First-principles data

## free-standing (100) slab of antipolar orthorhombic (Pbca) ZrO$_{2}$ with 6 cation layers, indexed on a 10.1 × 5.3 × 5.1 Å cell, with 1 × (O replaced by 2 Cl) on each face per 27 Å² cell
HSE06 on r²SCAN+rVV10 geometries results
remark: this method missed its lab check; the k-mesh can miss a band edge
ionization energy from the bulk VBM averaged over both surfaces: 9.80 eV

## OH-terminated m-HfO$_{2}$(-111) (terminal OH: 2.3 nm⁻², bridging OH: 2.3 nm⁻²), C atom (in C6H15HfN2; bonded to 3 H and N; one of 2 alike) of the adsorbed product of the step O-Hf(NEtMe)3* → O-Hf(NEtMe)(NMeCHMe)* + HNEtMe (earlier: Hf(NEtMe)4 binds at O-H and loses NEtMe as HNEtMe), coverage 0.76 per nm²
r²SCAN on r²SCAN+rVV10 geometries results
remark: the product may have lower forms
C Bader charge (ground state): 0.34 e
Bader atomic charge q(C) in the core-hole final state, hole charge counted: -0.78 e
adsorbate Bader electron gain in the core-hole state (overstates charge transfer): 0.16
max–min spread in initial-state C 1s chemical shifts among like atoms: 0.08 eV

## the reaction NO* → N* + O* on Ru(10-15)
rev-vdW-DF2 results
remark: this method missed its lab check
intrinsic activation energy of the surface step, from the adsorbed reactant: 0.03 eV

## diamond cubic Si in #227, Pt–F defect pair (Pt$_{Si}$–F$_{i}$), charge 0, spin 1/2, about Cs symmetry, nucleus: Si with 4 Si at 2.33 to 2.36 Å, 3.86 Å from the atom with the most spin, mean of 2 alike
r²SCAN on HSE06 geometries results
remark: sensitive to the k-mesh
site spin magnetisation (Voronoi-cell integration): 0.024 electrons

## amorphous Si$_{3}$N$_{4}$ surface with 4.3 NH$_{2}$ nm⁻² and 4.3 NH nm⁻², reaction [C5H7O2]* + Ru(cymene)(chd) → [C5H7O2]Ru(cymene)* + chd (Ru(cymene)(chd) = (1,3-cyclohexadiene)(p-cymene)ruthenium) at a full inhibitor layer of acetylacetone (enol) (bound by Hacac + NH2* → C5H7O2* + NH3; 3.4 per nm²), less one molecule per cell,, 1.16 nm² cell
optB88-vdW//r²SCAN+rVV10 results
remark: not checked against measurements; a spectator ligand has slipped on or left its metal; its edge-sharing tetrahedra may be unusually reactive; one patch of a glass that a learned potential made; the slab has a lower form
ΔE$_{rxn}$ (separated reactants → separated products): 1.65 eV

## Mo(HN(CH3)2)(N(CH3)2)3(NH) adsorbed on Mo/N-terminated β-Mo2N(001)
RPBE//rev-vdW-DF2 results
remark: the same calculation in rev-vdW-DF2 missed its lab check
reaction energy to form it from solid molybdenum and gaseous CH$_{4}$, NH$_{3}$ and H$_{2}$: 9.64 eV

## bare (111) face of copper, reaction Hf(NMe2)4 → C8H23HfN4* + H* (by C-H scission; Hf(NMe2)4 = tetrakis(dimethylamido)hafnium) at a full inhibitor layer of iodoethane (bound by EtI → C2H5* + I*; 2.7 per nm²), 1.48 nm² cell
r²SCAN+rVV10 results
remark: not checked against measurements; a product has no bond to the surface, and might desorb; the inhibitors move aside, over an unknown barrier
reaction energy to the adsorbed products, relative to the separated reactants: 0.06 eV

## Gd-doped rocksalt Al$_{0.67}$Sc$_{0.33}$N with 12.5% of the cation sites substituted, stress-free, one quasi-random Al26Sc16Gd6N48 cell
r²SCAN+rVV10 results
volume per cation site: 20.99 Å3

## gaseous B(vinyl)3, name: trivinylborane
ωB97M-V//ωB97X-D3(BJ) results
remark: not checked against measurements
vertical ionization energy: 9.78 eV
adiabatic ionisation energy: 8.95 eV
vertical electron affinity (VEA): 0.42 eV
adiabatic electron affinity EA_ad: 0.63 eV
VDE (anion): 0.66 eV

## Hf_In near the a-HfO$_{2}$/a-In$_{2}$O$_{3}$ interface, 3.0 Å into the amorphous In2O3 from interface 1
r²SCAN results
remark: one site in one model; one charge is only metastable; the glass itself may hold the carrier; the same calculation in HSE06 missed its lab check
Fermi level above the amorphous In$_{2}$O$_{3}$ VBM at which charge states +2 and +1 have equal formation energy: -0.23 eV

## gas-phase reaction Al(EtCp)(CH3)2 → Al(CH3)3 + cyclo[C(CH2)CHCHCHCH]
transition-state theory on ωB97M(2)//PBE0-D3(BJ) with Lindemann falloff results
remark: the same calculation in ωB97M-V missed its lab check on main-group rates; a bond opens before this saddle, over an unknown barrier
decadic logarithm of the maximum rate coefficient in s⁻¹ at 300 °C in 100 Pa of N$_{2}$: -5.5

## gas-phase ion-pair formation e⁻ + Si(NC4H8) → Si⁻ + NC4H8⁺ (rearranged) + e⁻, ligand: pyrrolidino
CCSD(T)//ωB97X-D3(BJ) results
remark: not checked against measurements
thermochemical threshold at 0 K: 7.71 eV

## β-ZrF$_{4}$(100) slab with one ZrF$_{4}$ unit added, reaction Zr* + 4 F* + 2 Sn(acac)2(g) → ZrF2(acac)2(g) + 2 SnF(acac)(g) at the added Zr atom (originally bonded to 6 F), 1.54 nm² cell
r²SCAN+rVV10 results
remark: this method missed its lab check on which materials etch
overall reaction energy, normalized per atom removed: 1.15 eV

## N2 O1 Si2 in #36, Al–H defect pair (Al$_{Si}$–H$_{i}$), charge +1, spin 1/2, about C1 symmetry, nucleus: O with 2 Si at 1.60 to 1.64 Å, 2.64 Å from the atom with the most spin
r²SCAN on HSE06 geometries results
¹⁷O quadrupolar coupling constant C$_{Q}$: -4.61 MHz
site spin magnetisation (Voronoi-cell integration): 0.032 electrons

## rock salt ZnO with Sr on 8.33% of the cation sites, stress-free, one quasi-random Zn44Sr4O48 cell
PBEsol results
remark: not checked against measurements
a: 4.364 Å

## θ-Al$_{2}$O$_{3}$ in #12, N-for-O substitution (N$_{O}$), charge +2, spin 1/2, on the O site with 3 Al at a mean 1.83 Å, about C1 symmetry, nucleus: O with 1 N at 1.38 Å and 2 Al at 1.85 to 2.24 Å, 1.38 Å from the atom with the most spin
r²SCAN on HSE06 geometries results
¹⁷O quadrupolar coupling constant C$_{Q}$: -11.8 MHz
site spin magnetisation (Voronoi-cell integration): 0.194 electrons

## F⁻-induced Si–N bond scission in Si(NH$_{2}$)$_{3}$-N(SiH$_{3}$)$_{2}$ (a cluster representing silicon nitride) in water, 3 further explicit waters, etchant at 1 mol/L, associative path
ωB97M-V/SMD//B3LYP-D4 results
remark: this method missed its lab check; the change with temperature is unreliable; ωB97M-V's Si-N barriers are far below those from measured etch rates
free energy of activation ΔG$_{act}$ (80 °C, max. rise from reactants or any prior minimum): 97.3 kJ mol⁻¹
log10 of the per-bond transition state theory rate in s⁻¹ at 80 °C in 1 M etchant: -1.5

## amorphous-phase In$_{2}$O$_{3}$, In atom (bonded to 5 O; to 6 O without the defect; 1.93 Å from the defect) at an O vacancy (charge +2; the missing O was bonded to 4 In; nearest metals In at 1.9 Å, In at 2.3 Å, In at 2.6 Å, In at 2.8 Å and In at 3.0 Å)
r²SCAN results
remark: such values missed their lab check, which had only other elements; a learned potential made the glass
¹¹⁵In nuclear quadrupole coupling constant (C_Q): 302 MHz
quadrupolar asymmetry: 0.50

## gas-phase dissociation ZnMe(iPr) → Zn(iPr) + CH3
ωB97M-V//ωB97X-D3(BJ) results
remark: not checked against measurements
bond cleavage energy at 0 K: 3.04 eV

## monoclinic Ga$_{2}$O$_{3}$, As-for-O substitution (As$_{O}$), on the O site with 4 Ga neighbours at a mean 2.01 Å, net spin 0 μB at charge +5 and 1 μB at charge +4
DD-r²SCAN results
remark: it has rearranged away from the named sites; the same atoms are lower as another defect; one charge is never the lowest (negative U); an unsure charge correction; from an extrapolated curve; such barriers missed their lab check, and real ones can be far lower
E$_{b}$,n (classical, CC diagram, q = +5 before capture): 0.09 eV
Marcus barrier for electron capture in charge state +5: 0.03 eV

## gaseous W(C6H6)2, name: bis(benzene)tungsten
binary-encounter-Bethe (BEB) theory on Hartree-Fock orbitals with an ωB97M-V threshold results
remark: not checked against measurements; Hartree-Fock's electronic state may differ from DFT's
total electron-impact ionization cross section at 50 eV: 37.4 Å²
total electron-impact ionization cross section at 70 eV: 38.0 Å²
total electron-impact ionization cross section at 100 eV: 36.0 Å²
total electron-impact ionization cross section at 200 eV: 27.6 Å²
total electron-impact ionization cross section at 500 eV: 15.8 Å²
total electron-impact ionization cross section at 1000 eV: 9.52 Å²

## AlN, layered hexagonal structure, planar layers (constrained), clamped to the wurtzite phase's (0001) plane at -3% biaxial strain
r²SCAN results
remark: not checked against measurements
energy relative to the wurtzite film: 707.1 meV per formula unit

## gas-phase dissociative ionization e⁻ + EtCpH → C7H9⁺ (SMILES C[CH]C1=CC=CC1) + H + 2 e⁻, parent molecule: 1-ethylcyclopentadiene
CCSD(T)//ωB97X-D3(BJ) results
thermochemical threshold at 0 K: 10.02 eV

## amorphous In-Ga oxide (In:Ga = 2:1), O atom (bonded to 4 In; 3.08 Å from the defect) at an O vacancy holding one H (charge +1; as H on metal; the missing O was bonded to 2 In and 1 Ga; nearest metals In at 1.9 Å, In at 2.1 Å, Ga at 2.6 Å, Ga at 3.1 Å and Ga at 3.3 Å)
r²SCAN results
remark: such values missed their lab check; a learned potential made the glass
¹⁷O NMR quadrupolar coupling parameter C_Q: 1.66 MHz
quadrupolar asymmetry: 0.71